Calculated properties

Ta2Be17 [R-3m, rhombohedral] by r2SCAN → tantalum 5d density of states at the Fermi energy per eV per tantalum atom 0.86
Cs2Sn2O3 [I2_13, cubic] by r2SCAN+rVV10 → energy offset between the first and second valence bands 1.34 eV
Ba2CuAgAu6 [C2/m, monoclinic] by r2SCAN → abs. cross section per particle volume (small sphere in water, 400–700 nm) 24 μm²/μm³, abs. cross section per particle volume (small sphere in water, 700–1350 nm) 6.8 μm²/μm³
CaAgZn3 [I4mm] by r2SCAN → nearest-neighbour spacing d(Zn–Zn) 2.53 Å, minimum silver–zinc bond distance d_min 2.56 Å, minimum calcium–zinc bond distance d_min 3.22 Å
BiCuF5 [C2/c, monoclinic] by r2SCAN+U → net spin moment 0.0 μ_B/atom
C10H10CoI [Cmcm] by r2SCAN+rVV10 → density-of-states mass of conduction electrons 2.6 m_0, effective conduction band density of states (300 K) 1e+20 cm^-3, splitting between the lowest and second-lowest conduction bands 0.00 eV, effective mass of a hole (m*h) 6.4 m_0, DOS effective mass m*_DOS (holes) 8.4 m_0, Nv at 300 K 6.1e+20 cm^-3
HfZrNi [Cm, monoclinic] by r2SCAN → formation energy -0.3 eV per atom
CdBi2 [I4/mmm] by r2SCAN+rVV10 → unscreened free-electron (Drude) plasma energy 7.00 eV, minimum unscreened plasma energy over polarizations 6.12 eV, lowest-energy plasmon 11.30 eV, Q_LSP (−ε′/ε″) at 633 nm 0.98, solar absorptance of an opaque sample 25 %, visible light transmittance of a 10 nm film 27 %
Cr2MnFe [F-43m, cubic] by r2SCAN → mean Cr Bader volume 12.2 Å^3, mean Mn Bader volume 12.2 Å^3, mean Fe Bader volume 13.8 Å^3
CsGe2Cl5 [I4/mcm, tetragonal] by r2SCAN + SOC → valence-band spin splitting Δv 0.00 meV, VB spin-splitting coefficient α 0.00 eV Å, energy separation of the spin-split conduction bands 0.00 meV, spin-splitting strength α in the conduction band 0.00 eV Å
NaCdGaF6 [P-31c, trigonal] by r2SCAN + SOC → r2SCAN band gap with spin-orbit coupling 5.24 eV
La2Cu4Al3Sn [P-4m2, tetragonal] by r2SCAN → Al 3p orbital occupancy per atom 2.5, occupied Al 3p band center relative to the Fermi level -2.44 eV, Sn 5s orbital occupancy per atom 1.3, occupied Sn 5s band center relative to the Fermi level -7.77 eV, Sn 5p orbital occupancy per atom 3.0, occupied Sn 5p band center relative to the Fermi level -3.17 eV
LiSr2CuP2 [P-6m2, hexagonal] by r2SCAN → minimum copper–phosphorus bond distance d_min 2.44 Å, minimum lithium–phosphorus bond distance d_min 2.44 Å, minimum strontium–phosphorus bond distance d_min 3.20 Å
ZrCo4Au [F-43m] by r2SCAN → abs. cross section per particle volume (small sphere in water, 400–700 nm) 14 μm²/μm³, abs. cross section per particle volume (small sphere in water, 700–1350 nm) 4.4 μm²/μm³
Ca2PdZn3 [R-3m, rhombohedral] by r2SCAN → real part of the dielectric function at 633 nm -14, dielectric loss factor ε″ at 633 nm wavelength 11
BaTl2 [P63/mmc] by r2SCAN → reflectance at a wavelength of 450 nm 54 %, reflectance at a wavelength of 550 nm 63 %, reflectance at a wavelength of 633 nm 68 %, reflectance at a wavelength of 650 nm 68 %